| Formula | Space group | System | Functional | Remark | DOS near E_F (about ±0.4 eV) [states/eV per atom] |
|---|---|---|---|---|---|
| Ni₃Ta | P6₃/mmc | vanadium atom occupying a tantalum lattice site, substituted fraction x = 1/6 | optB88-vdW | - | 0.609 |
| NbMo2ReS8 | Pmm2 | F substituting for S (next to 1 Mo and 2 Nb), 1 in 16 | GFN1-xTB (tight binding) | doubtful: it relaxed to a cell whose proportions differ from the given one's by over 8% | 0.469 |
| CaZrIr4Si4 | P4/mmm | Pt substituting for Ir, 1 in 12 | r²SCAN | - | 0.284 |
| ZnZr₈N₄ | P1̄ | Znᵢ[0] center, 26-site supercell | MS-B86bl | - | 0.476 |